Calculated properties

With PBEsol+D3(BJ), we obtain for a (010)-oriented Ga6PAs5 surface (Cm, no. 8) (thickness t = 17.9 Å) an EA of 4.12 eV.
With r2SCAN+D3(BJ)-ATM, we obtain for an As-for-O substitution (next to 1 V) in V2ZrO7 (Pa-3, no. 205) (site fraction 1/28) (remark: doubtful: it includes the strain energy of another functional's geometry) a substitutional energy of 5.72 eV.
Calculations on Te substituting for P in Ta4CoP (P4/mcc) (1 in 4) with DFT (r2SCAN) yield a lattice constant a of 6.166 Å, a cell parameter along the c axis of 5.033 Å, an average of the 10 shortest interatomic distances from the doping site of 2.745 Å and a volume change per atom of 3.225 %.
With r2SCAN+SOC, we obtain for Pt5Ge (C2/m) (remark: doubtful: it includes the strain energy of another functional's geometry) a formation energy of -0.17 eV/atom.
With DFT (r2SCAN), we obtain for a neutral N interstitial in MgCu5 (R32) (24-atom cell) a DOS near E_F (about ±0.4 eV) of 0.295 states/eV per atom.
With r2SCAN+SOC, we obtain for a (110)-oriented Au2MgCa surface (P4/mmm, no. 123) (thickness t = 7.2 Å) a work function Φ of 3.25 eV.
With DFT (r2SCAN), we obtain for an Al-for-Zn substitution (next to 4 Au, 4 Ir and 6 Zn) in Zn3AuIr2 (P4/mmm, no. 123) (site fraction 1/12) a substitutional energy of -1.29 eV.
With HISS, we obtain for CsCl-type IrSc a theoretical band gap of 0.00 eV.
Calculations on a vanadium-for-Zr substitution in a sheet of ZrS2 (V doping level: 6.25%) with hybrid DFT (HSE06) yield a net spin magnetic moment per cell of 1 μ_B and a maximum local spin moment of 1.001 μ_B.
Calculations on a neutral vacancy on the Ba sublattice in Co2YBaO5 (P4/mmm, no. 123) (periodic cell with 36 atoms) with DFT (r2SCAN) yield a mean radial displacement of the defect's first coordination shell (positive outward) of 0.058 Å and a maximum atomic displacement in the host lattice of 0.082 Å.
Calculations on a Sc-for-Nb substitution in Nb2SrBa3O9 (P-3m1, no. 164) (site fraction 1/4) with SevenNet-l3i5 (machine-learned potential) yield a substitutional energy of 2.74 eV.
Calculations on a (100)-oriented Au2YbSi2 surface (I4/mmm, no. 139) (thickness t = 10.6 Å) with PBEsol+D3(BJ) (remark: 4f levels left out) yield a theoretical band gap of 0.00 eV.
Calculations on a neutral Rh-on-Ga antisite in GaZnRh4Sc2 (P4/mmm, no. 123) (32-atom cell, chemical potentials of the pure elements) with hybrid DFT (HSE06) (remark: doubtful: it includes the strain energy of another functional's geometry) yield an E_f of 3.48 eV.
With HISS, we obtain for LaPbSbO6 (P312) a theoretical smallest direct gap of 4.726 eV.
With PET-OMat-S (machine-learned potential), we obtain for Al4Co3Mn (P4/mmm, no. 123) an elastic stiffness coefficient c44 of 137.8 GPa, a Poisson's ratio (Voigt–Reuss–Hill average) of 0.259, an isotropic aggregate V_P of 6.957 km s⁻¹, an aggregate shear-wave velocity V_S of 3.967 km s⁻¹ and a Debye temperature derived from elastic moduli of 574.3 K.
With SOGGA, we obtain for a (10-10)-oriented Al6CoGe2 surface (P-62m, no. 189) (thickness t = 23.0 Å) a work function Φ of 3.98 eV.